Within r²SCAN, CaZnSi2N4 (I-4) is found to have a highest polar LO phonon frequency of 999 cm-1.

Sn₄Sr₄O₁₁ (P1, #1) was studied in r²SCAN, where its highest polar LO phonon frequency equals 738 cm-1.

Within r²SCAN, SrGeP₂O₈ (C2/m, #12) is found to have a highest polar LO phonon frequency of 1228 cm-1.

Within r2SCAN+U and HSE06, MoYSr₂O₆ (C2/m, #12) is found to have a highest polar LO phonon frequency of 759 cm-1.